DFT results

Formula; Case; Method; Remark; Result
(bis(trimethylsilyl)amido)diethylindium adsorbed on hydroxylated α-Al2O3(0001), with 15.3 bridging OH per nm²; non-dissociative adsorption, θ = 0.73 nm⁻²; r²SCAN+rVV10; -; "closest bonding distance of adsorbate In to surface O 2.34 angstrom; O-H(surf)···N hydrogen bond length (shortest, H···N) 2.07 angstrom; largest change in indium-nitrogen bond length on adsorption 0.061 angstrom; largest change in silicon-nitrogen bond length on adsorption 0.039 angstrom; largest change in indium-carbon bond length on adsorption 0.037 angstrom"
InMe3 adsorbed on Si0.5Ge0.5(100), with OH on each dimer's Si and H on its Ge, on alternate sides of the row; non-dissociative adsorption, θ = 0.82 nm⁻²; r²SCAN+rVV10; "one random arrangement of the alloy; at best metastable, as a reacted form is lower in r2SCAN+rVV10"; "closest bonding distance of adsorbate In to surface O 2.37 angstrom; largest change in indium-carbon bond length on adsorption 0.022 angstrom"